Calculated properties

According to HLE17, Rh5Sn3 in Cmmm, #65 (-1.2% biaxial strain in the (001) plane) has a density of electronic states g(E) within roughly 0.2 eV on either side of the Fermi level of 0.682 states/eV per atom.
According to DFT-HSE06, Ba2PtNi3 in R-3m (+1% uniaxial strain along [0001]) has a density of electronic states g(E) within roughly 0.2 eV on either side of the Fermi level of 0.123 states/eV per atom, an E_strained − E_unstrained of 0.488 meV/atom and a uniaxial tensile stress (negative in compression) of 0.818 GPa.
At the mBEEF level, Hf5N4 in I4/m, #87 (-1.2% biaxial strain in the (110) plane) (remark: doubtful: the k-mesh, or the interpolation on it, may be too coarse) shows a density of electronic states g(E) within roughly 0.2 eV on either side of the Fermi level of 0.432 states/eV per atom.
At the r2SCAN-L level, SrCaPd2Al4Si2 in C2 shows a density of electronic states g(E) within roughly 0.2 eV on either side of the Fermi level of 0.279 states/eV per atom.